crystal & case & method & remark & result \\
\hline
the reaction TiBr4(g) + 7/2 [AlI3]2(g) + 13/2 H2(g) → Al3Ti(s) + 4 AlBrI2(g) + 13 HI(g) & - & CCSD(T) with measured sublimation enthalpies and rev-vdW-DF2's formation energy of the solid & - & reaction enthalpy ΔH at T = 298 K 14.62 eV \\
bare AlN (10$\bar{1}$0) substrate & O atom (in O2; bonded to O, and to Al of the surface; one of 2 alike) of reacted H2O2 (split into O2 (on Al) and 2 × H (on N)), 1.08 nm⁻² coverage & r²SCAN ΔSCF on r²SCAN+rVV10 geometries & not checked against measurements; other products may be lower; less sure, as electrons probably drifted into a level that the hole pulls down & BE(O 1s) − BE(O 1s of O bonded to H and O in gaseous H$_2$O$_2$) -5.42 eV; final-state (screening) part of the O 1s shift (relative to O bonded to H and O in gaseous H2O2) -2.80 eV \\
ReF + F channel of gas-phase ReF$_2$ dissociation & - & r²SCAN-D4//ωB97X-D3(BJ) & not checked against measurements; a ground state's spin is unsure & BDE at 0 K 5.68 eV \\
I loss from SiClI$_3$* to give SiClI$_2$* and I* on the Si-terminated (210) facet of TiSi (axis convention b < c < a) & - & RPBE//rev-vdW-DF2 & an adsorbate has partly split; it probably has a faster way to split & barrier height from the adsorbed reactant to the transition state 0.29 eV \\
bare Ru(0001) surface & loss peak (mostly the symmetric C-H stretch of CH3 bonded to C) in the infrared difference spectrum (after less before, reacting groups only, field normal to the surface, 20 cm-1 line width) of the step Et* + H* → C2H6 (earlier: C2H6 dissociates at a bond to H), 1.0 nm² surface cell & r²SCAN+rVV10 & such values missed their lab check in r2SCAN+rVV10; the product may have lower forms & harmonic frequency 2998 cm^-1 \\
low-density a-InGaZnO$_4$ (ρ = 5.53 g/cm³) & O atom (bonded to 3 In and 1 Zn; 3.06 Å from the defect) at an O vacancy holding one H (charge -1; as H on metal; the missing O was bonded to 1 In, 1 Ga and 1 Zn; nearest metals Zn at 1.8 Å, In at 2.4 Å, Ga at 2.8 Å, In at 2.9 Å and Zn at 3.0 Å) & HSE06 on r²SCAN geometries & such values missed their lab check; a learned potential made the glass; metals trap two of the electrons, and in HSE06 such forms are almost never as stable as charge +1; includes a lasting rearrangement of the glass & ¹⁷O C_Q -1.36 MHz \\
amorphous indium gallium zinc oxide with an atomic ratio of In:Ga:Zn = 1:1:2 & Zn atom (bonded to 4 O; 2.72 Å from the defect) at an O vacancy holding one H (charge -1; as H on metal; the missing O was bonded to 1 In and 2 Zn; nearest metals Zn at 1.6 Å, Zn at 1.9 Å, In at 2.0 Å, Zn at 3.0 Å and Zn at 3.1 Å) & LAK on r²SCAN geometries & such values missed their lab check; a learned potential made the glass; it may ionize in a larger cell; metals trap two of the electrons, and in HSE06 such forms are almost never as stable as charge +1 & ⁶⁷Zn quadrupole coupling C_Q (eQV_zz/h) -35.5 MHz \\
a-SiO$_2$ (4.1 OH/nm²) & reaction [C4H12NSi]* + Ru(cymene)(chd) → [C4H12NSi]Ru(cymene)* + chd (Ru(cymene)(chd) = (1,3-cyclohexadiene)(p-cymene)ruthenium) at a full inhibitor layer of bis(dimethylamino)dimethylsilane (bound by SiMe2(NMe2)2 + H* → SiC4H12N* + C2H7N; 2.1 per nm²), less one molecule per cell,, 1.45 nm² supercell, gas pressure 10 Pa & transition-state theory on r²SCAN+rVV10 & not checked against measurements; from a constrained structure, not a true saddle; one patch of a glass that a learned potential made; other bonds change too; the reference layer relaxed to a lower form; the separated products may be too high; the slab has a lower form; the true top may be higher; with estimated vibrations & log10(net TOF / s⁻¹) at 150 °C, without competing reactions -25.4; log10(net TOF / s⁻¹) at 250 °C, without competing reactions -21.2; log10(net TOF / s⁻¹) at 350 °C, without competing reactions -18.3 \\